Calculated properties

GaAl5P5N [#8] by PET-OMat-S (machine-learned potential) => energy of formation -0.58 eV/atom
PtNiSi2 [#31], uniaxial strain ∥ [010]: -3% by CHGNet 0.3.0 (machine-learned potential) => energy relative to the unstrained cell 1.530 meV/atom, uniaxial stress, positive in tension -1.056 GPa
SnGeSi2O8 [#71], external pressure of 12 GPa by PBEsol => lowest optical phonon at the zone centre (negative if imaginary) 126.5 cm⁻¹, mean electronic relative permittivity 3.857, long-wavelength refractive index (mean over directions) 1.964
Ni3PdGe4 [#6], shear strain of +4.5% between the [001] and [010] directions by PBE => theoretical band gap 0.00 eV